DFT results

According to DFT-r2SCAN, Hf$_4$VZn$_3$ (space group P4/mmm) has a d ln M/d ln V of 0.97 and a modulus of hydrostatic compression of 124 GPa.